Calculated properties

At the optB86b-vdW level, a 3-layer stack of MoSe2 in AbA CaC AcA stacking (sites lettered from the bottom, anions in capitals) (remark: not checked against measurements; sensitive to the choice of valence shells) shows an interlayer binding energy (per interface) of 25.13 meV/Å². According to r2SCAN+rVV10, a 6-layer stack of WS2 in AbA BcB CaC BcB AbA BcB stacking (sites lettered from the bottom, anions in capitals) (remark: not checked against measurements) has an interlayer binding energy (per interface) of 22.39 meV/Å². According to rev-vdW-DF2, parallel bilayer GaSe-type AlS, AbbA BccB to AbbA CaaC sliding pathway (site letters run upward through the stack, cations lowercase and anions uppercase) (remark: not checked against measurements; this method probably binds layers somewhat too strongly) has an interlayer binding energy of 16.71 meV/Å², a sliding barrier of 12.40 meV per unit cell and a sliding barrier per area of 1.126 meV/Å². At the DFT-LDA level, a bilayer of GaSe-type GaInSe2 (Se-Ga-In-Se from the bottom) on SnSe2 sliding from AbC AbbA to AbC BccB stacking (stacking order: bottom → top, anions: uppercase, in-plane lattices: strained to match) (remark: not checked against measurements; the LDA lacks long-range dispersion) shows an interlayer binding energy (in AbC AbbA stacking) of 11.60 meV/Å². According to r2SCAN+rVV10, a ZrSSe (S-Zr-Se from the bottom) on PtSe2 bilayer sliding from AbC AcB to AbC BaC stacking (stacking order: bottom → top, anions: uppercase, in-plane lattices: strained to match) (remark: not checked against measurements) has an interlayer binding energy (in AbC BaC stacking) of 17.84 meV/Å², a sliding barrier (out of AbC BaC stacking) of 22.62 meV per unit cell, a sliding barrier per area (out of AbC BaC stacking) of 1.899 meV/Å², a sliding barrier (out of AbC AcB stacking) of 7.14 meV per unit cell and a peak interlayer shear stress (out of AbC BaC stacking) of 376 MPa. At the rev-vdW-DF2 level, the AcBbA BcCaB → AcBbA CaAbC slide of an α-In2Se3-type Al2Te3 bilayer, upper layer fourfold side down, lower fourfold side up (site letters run upward through the stack, cations lowercase and anions uppercase) (remark: not checked against measurements; sensitive to the choice of valence shells) shows an interlayer binding energy of 16.14 meV/Å² and a peak interlayer shear stress of 284 MPa. According to r2SCAN+rVV10, a PtSSe (S-Pt-Se from the bottom) on ZrS2 bilayer sliding from AbC AcB to AbC BaC stacking (stacking order: bottom → top, anions: uppercase, in-plane lattices: strained to match) (remark: not checked against measurements) has an interlayer binding energy (in AbC AcB stacking) of 18.05 meV/Å², a sliding barrier (out of AbC AcB stacking) of 20.82 meV per unit cell, a sliding barrier per area (out of AbC AcB stacking) of 1.815 meV/Å², a sliding barrier (out of AbC BaC stacking) of 11.11 meV per unit cell and a peak interlayer shear stress (out of AbC AcB stacking) of 391 MPa. At the r2SCAN+rVV10 level, a bilayer of ZrSSe (Se-Zr-S from the bottom) on GaSe sliding from AbbA BcA to AbbA CaB stacking (stacking order: bottom → top, anions: uppercase, in-plane lattices: strained to match) (remark: not checked against measurements) shows an interlayer binding energy (in AbbA BcA stacking) of 16.29 meV/Å², a sliding barrier (out of AbbA BcA stacking) of 20.08 meV per unit cell, a sliding barrier per area (out of AbbA BcA stacking) of 1.656 meV/Å² and a sliding barrier (out of AbbA CaB stacking) of 7.82 meV per unit cell. At the rev-vdW-DF2 level, a 5-layer stack of BN in Ab Ca Bc Ca Ab stacking (sites lettered from the bottom, anions in capitals) (remark: not checked against measurements; this method probably binds layers somewhat too strongly) shows an interlayer binding energy (per interface) of 21.32 meV/Å². At the rev-vdW-DF2 level, a 5-layer stack of MoS2 in AbA CaC BcB AbA BaB stacking (sites lettered from the bottom, anions in capitals) (remark: not checked against measurements; this method probably binds layers somewhat too strongly) shows an interlayer binding energy (per interface) of 22.69 meV/Å². At the rev-vdW-DF2 level, a stack of WSe2, MoSe2 and WSe2 (bottom to top) in AbA BcB CaC stacking (sites lettered from the bottom, anions in capitals, strained to a common lattice) (remark: not checked against measurements; sensitive to the choice of valence shells) shows an interlayer binding energy (per interface) of 22.54 meV/Å².